compound, space group, case, theory, remark, result
monoclinic HfO2, P21/c, "interstitial N next to interstitial N, charge -1, spin 1/2, about Ci symmetry, nucleus: O with 3 Hf at 2.06 to 2.11 Å and 1 N at 2.34 Å, 2.34 Å from the atom with the most spin, mean of 2 alike", r2SCAN on HSE06 geometries, in a test radical the isotropic part was over 25% off the all-electron value, isotropic ¹⁷O hyperfine coupling a -7.71 MHz; axial ¹⁷O hyperfine coupling b (A∥ = a + 2b) -4.30 MHz
"amorphous SiO2 with a methylated surface, used as a model of SiOCH, having 2.8 Si-CH3 and 1.4 OH per square nanometer", -, "reaction Ru(PhEt)(Et-chd) → Ru(PhEt)* + Et-chd (Ru(PhEt)(Et-chd) = (1-ethyl-1,4-cyclohexadiene)(ethylbenzene)ruthenium), 1.45 nm² cell, gas at 10 Pa", transition-state theory on HSE06-D3(BJ)//r2SCAN+rVV10, "r2SCAN+rVV10 missed its lab check on sticking probabilities; a lower path may exist; an upper limit; from a constrained structure, not a true saddle; one patch of a glass that a learned potential made; other bonds change too; the final products' energy is unknown; the product isn't quite the equation's; the slab may have a lower form; with estimated vibrations", "log10 of the net rate per site in s⁻¹, ignoring competing reactions (150 °C) -13.2; log10 of the net rate per site in s⁻¹, ignoring competing reactions (250 °C) -11.2; log10 of the net rate per site in s⁻¹, ignoring competing reactions (350 °C) -9.8; log10 of the net rate per site in s⁻¹, ignoring competing reactions (450 °C) -8.8"
InGaZnO4, P2/m, "W on In's site next to Zn on Ga's site, with its cations ordered, in its lowest form at each charge", HSE06, not checked against measurements, "relaxation volume (charge +2, Fermi level at the valence band top) 9.9 Å³; relaxation volume (charge +2, Fermi level at the conduction band bottom) 17.3 Å³; slope of the formation energy with tensile biaxial strain in the (001) plane (charge +2, Fermi level at the valence band top) 159 meV/%; slope of the formation energy with tensile strain under uniaxial stress along [100] (charge +2, Fermi level at the valence band top) 1 meV/%"
H-capped Si(111) with H bonded 1:1 to the top-layer Si atoms, -, "C atom (in C2H5; bonded to 3 H and C) of reacted C2H4 (turned into C2H5 (with H from the slab, on Si)), coverage 0.87 per nm²", HSE06 ΔSCF on r2SCAN+rVV10 geometries, not checked against measurements; other products may be lower, core-level C 1s binding-energy shift (relative to C bonded to 2 H and C in gaseous C2H4) -1.46 eV
H adlayer on the Mo(110) surface, -, 1.12 nm² cell, optB88-vdW//rev-vdW-DF2, -, "mean formation energy per adsorbate (15.2 per nm², against H2(g)) -0.62 eV; mean formation energy per adsorbate (16.9 per nm², against H2(g)) -0.56 eV"
bare Ru(0001), -, "reaction C2H5O* → C2H5* + O* at a full inhibitor layer of ethanol (bound by EtOH → C2H5O* + ½ H2; 5.7 per nm²), 1.57 nm² cell", transition-state theory on r2SCAN+rVV10, this method missed its lab check on layers' densities and losses; the reference surface relaxed to a lower form; with estimated vibrations, log10 of the prefactor of the forward reaction in s⁻¹ (250 °C) 13.0; log10 of the rate constant of the forward reaction in s⁻¹ (250 °C) -0.4
Ta(NH2)(HF)F4 adsorbed on (10-11)-oriented ε-TaN terminated by nitrogen atoms, -, -, rev-vdW-DF2, "this method missed its lab check; some starts fell apart, so it may be short-lived", "formation energy (against Ta(s), HF(g), NH3(g) and H2(g)) -8.75 eV"